Computed values

SiH₂Cl₂ on the GaAs(100) 2×2 reconstruction, As-dimer terminated, one H per dimer, molecularly adsorbed at 0.78 per nm²
functional: ωB97M-V//r²SCAN+rVV10
remark: not checked against measurements
adsorption energy, negative when adsorption is favourable: -0.51 eV

dissociation of adsorbed CO₂ into adsorbed CO and adsorbed O on the Al-terminated (100) surface of RuAl precovered with 11.2 CO per nm², supercell area of 1.07 nm²
functional: harmonic transition-state theory on RPBE//rev-vdW-DF2
remark: the layer rearranges into a higher form than its reference, and a lower one may exist
log10 kb (s⁻¹ per site, unit coverages) at 300 °C: 2.7
log10 of the reactive sticking coefficient at 300 °C, neglecting site blocking by the layer: -23.3

vacant arsenic site near the boundary between the Al₂O₃ overlayer and indium-terminated InAs(001), distance into InAs from interface 1 of 2.0 Å, interface 1 being the upper (001) face of InAs with cation termination, against Al₂O₃, neighbours 4 In
functional: HISS
remark: one site in one model; includes a wider rearrangement of the stack; the defect moves or rebonds away from this site; not converged with the cell's size; the same calculation in HSE06 missed its lab check
effective correlation energy U_eff at charge state -2: -0.58 eV

NH₂/OH/NH-terminated a-Si₂N₂O (1.7, 3.4 and 3.4 groups/nm², respectively), etch step (*NH)(*O)SiF2 + HF(g) + H2O(g) → (*NH)SiF3 + *OH + H2O(g) (HF breaking the Si-O back bond, with H2O as the proton's relay; once the site has reacted with 1 HF), at the Si initially bonded to F at 1.58 and 1.60 Å, O at 1.62 Å and N at 1.68 Å, breaking its 1.62 Å bond, 1.18 nm² cell
functional: RPBE//r²SCAN+rVV10
remark: not checked against measurements; a better way to the gas may need less; its edge-sharing tetrahedra may be unusually reactive; one patch of a glass that a learned potential made; one site of one small amorphous model; the surface is metastable, as it has a lower form
energy required to desorb the volatile reaction product: -0.18 eV

β-ZrF4(-111), reaction Zr(OCH3)3* + F* + Si(CH3)3(OCH3)(g) → Zr(OCH3)4* + SiF(CH3)3(g) at a top Zr atom (originally bonded to 6 F), 1.80 nm² cell
functional: rev-vdW-DF2//r²SCAN+rVV10
remark: not checked against measurements; a state may be metastable
energy of reaction for ligand uptake: -0.06 eV

H–Si(111) (one H on each surface Si), ordered monolayer of the alkene C8H7F9 (Si-H* + R-CH=CH2 → Si-CH2CH2R*, R = 1H,1H,2H,2H-perfluorohexyl), surface density 2.61 molecules per nm², 1 in each cell
functional: r²SCAN+rVV10 on rev-vdW-DF2 geometries
remark: not checked against measurements
ΔE_rxn per molecule (vs uncoated surface + gas, negative if favourable): -1.93 eV

a-InGaO (In:Ga = 1:1), O vacancy with one H 3.1 Å away (charge 0; as H on metal; the missing O was bonded to 1 In and 2 Ga; the metals nearest to the vacant site are Ga at 1.9 Å, Ga at 2.2 Å, In at 2.2 Å, Ga at 2.6 Å and Ga at 3.5 Å)
functional: LAK on r²SCAN geometries
remark: not checked against measurements; a learned potential made the glass; it may ionize in a larger cell; this form is never the stable one in HSE06
RMS field spread σB of the whole In, Ga and H EPR hyperfine pattern about its center of gravity: 92.5 mT
overall ESR hyperfine broadening from In, Ga and H nuclei (standard deviation σ, single dominant nucleus excluded): 49.0 mT
participation ratio (PR) of the spin density as a fraction of a roughly 180-atom cell: 0.037

NaCl-type MgO with 4 Be substituted for Mg per 16 formula units, one quasi-random cell, (001) film clamped to the lattice of VN, space group P1, pseudocubic axes a ≤ b
functional: LDA
remark: not checked against measurements; the film keeps a shear from its dopants' order
lattice parameter along the a axis: 4.035 Å
lattice parameter b: 4.037 Å
cell length c: 4.197 Å

parallel bilayer of MoSi2N4 in AbBcBbA AbBcBbA stacking, biaxial strain of -2%, stacking sequence read from the bottom up, capital letters denote anions
functional: optB86b-vdW
remark: not checked against measurements
total energy relative to AbBcBbA BcCaCcB stacking: 51.10 meV per unit cell
interlayer spacing d (between the facing atomic planes): 3.416 Å

ordered InAs₀.₂₅P₀.₇₅ (space group P4̄3m, no. 215), Ag interstitial defect (Agᵢ), chemically ordered alloy, growth conditions giving the lowest formation energy, Δμ(Ag) = 0 eV with respect to elemental Ag
functional: r²SCAN+rVV10 with HSE06 band edges + a hydrogenic model with r²SCAN's band mass
remark: a lower state may be missing; not checked against measurements
E_f(q = 0, EF = E_VBM): 1.74 eV

NbC (space group Fm3̄m, no. 225), In on the Nb site (InNb), Δμi ≤ 0 and vacancy E_f ≥ 0 as the only bounds on the rich limits, no limits from other compounds
functional: r²SCAN
remark: not checked against measurements
defect formation energy of dissolved In, Nb-rich chemical potentials, bulk In reference: 3.59 eV
defect formation energy of dissolved In, C-rich chemical potentials, bulk In reference: 3.52 eV

Mo₃Al (space group Pm3̄n, no. 223), vacancy-mediated migration of Cr, Mo-site substitutional–vacancy pair, vacancy also on the Mo site
functional: RPBE on r²SCAN geometries
remark: the same calculation in r2SCAN missed its lab check; an upper bound
diffusion activation energy at constant vacancy concentration: 2.91 eV

H/4H-SiC(0001) at a coverage of one H on every surface Si site, etch step (*C)3Si• + C2F6(g) → (*C)3SiF + CF3(CF2)(g) (the dangling bond taking F from C2F6), cell area 0.98 nm²
functional: r²SCAN+rVV10
remark: on the hexagonally stacked one of this polytype's two terraces
newly formed Si–F bond distance in the product state: 1.61 Å

F-adatom defect on free-standing monolayer SnSe in the puckered phase
functional: r²SCAN+rVV10 with spin–orbit coupling
remark: one charge is never the lowest in HSE06 (negative U); such values missed their lab check
(+/0) charge transition level above the VBM: 0.32 eV
(+/0) charge transition level below the CBM: 0.98 eV
ε(+1/0) vs. vacuum: -4.33 eV
(0/-) charge transition level above the VBM: 0.31 eV
(0/-) charge transition level below the CBM: 0.99 eV
ε(0/-1) vs. vacuum: -4.33 eV

α-cristobalite SiO2(101) with 4.9 single silanols per nm², reaction O-Si(OEt)3* + OH → O-Si(OEt)2(OCHMe)* + H2O (hydrogen abstraction by a radical; following O-H* + Si(OEt)4 → O-Si(OEt)3* + EtOH; the grafted Si is bonded to one O of the surface), 1.63 nm² cell
functional: r²SCAN+rVV10
remark: not checked against measurements
reaction energy from separated reactants to separated products: -0.95 eV
ΔE_rxn from separated reactants to products still adsorbed on the surface: -1.66 eV
energy change on desorption of the product molecule (adsorbed → gas): 0.71 eV

gas-phase dissociative ionization e⁻ + Cu(nacnac)(NCMe) → Cu(nacnac)⁺ + MeCN + 2 e⁻, NCMe: acetonitrile, nacnac: N,N'-dimethyl-2,4-pentanediiminato
functional: ωB97M-V//ωB97X-D3(BJ)
remark: not checked against measurements
thermochemical threshold at 0 K: 7.48 eV